Computed values

| Crystal | Case | Method | Remark | Result |
|---|---|---|---|---|
| dangling bond on a Si atom bonded to three N, with H added, near the interface of Si3N4 on GaN(1-100) | distance from interface 1 into the amorphous Si3N4: 4.5 Å | HISS | one site in one model; a lower structure may be missing; involves a charge at which the stack's own anions bond to each other; the same calculation in HSE06 missed its lab check | (+2/+1) charge transition level above the VBM of GaN 1.20 eV; (+2/0) charge transition level above the VBM of GaN 1.18 eV |
| near-interface V_Al in a pseudomorphic Al0.5Ga0.5N/GaN(0001) heterostructure | 3.5 Å into Al0.5Ga0.5N from interface 2, N-face GaN (000-1) / Al0.5Ga0.5N, 4-fold N coordination | HSE06 | one site in one model; a metastable level; the defect moves or rebonds away from this site; a broken-symmetry spin state; this method missed its lab check | (+2/+1) charge transition level above the VBM of GaN 0.61 eV; distance below the GaN CBM of the Fermi level at which charge states +2 and +1 have equal formation energy 2.60 eV; (+2/+1) charge transition level above the VBM of Al0.5Ga0.5N 1.03 eV; distance below the Al0.5Ga0.5N CBM of the Fermi level at which charge states +2 and +1 have equal formation energy 3.12 eV |